DFT results

compound  symmetry  case  theory  remark  result
intermetallic Pt7Ag5  No. 10  neutral antisite Ag on the Pt sublattice (next to 5 Ag and 7 Pt), simulation box of 24 atoms  r2SCAN-L  -  DOS within ~0.4 eV of E_F 0.751 states/eV per atom
manganese rhodium phosphide (MnRhP)  No. 189  substitutional Cl impurity at the P site (next to 3 Mn and 6 Rh), 1 out of 9  PET-OMat-S (machine-learned potential)  -  substitution energy 3.43 eV
barium indium gallium germanide (BaInGa2Ge)  No. 5  (100) facet, 4.8 Å thin film  AM05  doubtful  DOS within ~0.2 eV of E_F 0.870 states/eV per atom
intermetallic PdAuCu3(001) slab  No. 15  8.7 Å thin film  r²SCAN  -  mean nearest-neighbor separation 2.581 Å; distance between the top and bottom atomic planes of the slab 6.671 Å; closest atom–atom distance 2.522 Å
K2SiAs2  Ibam  -  HSE06  -  theoretical energy band gap 1.73 eV
HfZr3Sb2P2  No. 156  substitutional Se impurity at the P site (next to 3 Hf and 3 Zr), 1 out of 8  r2SCAN+SOC  -  DOS within ~0.4 eV of E_F 0.273 states/eV per atom
Fe2GeO5(001) slab  No. 63  9.4 Å thin film  r²SCAN  -  surface energy 1.16 J/m²
intermetallic Ba6PtAu2Zn  No. 146  neutral interstitial Pt, 30-atom supercell, referenced to the pure elements  HSE06  doubtful: it includes the strain energy of another functional's geometry  energy of formation -1.59 eV